compound	space group	case	method	electron affinity [eV]
zinc-blende tin carbide (110)	F-43m	3.6 Å layer with hydrogen surface passivation	r2SCAN	1.81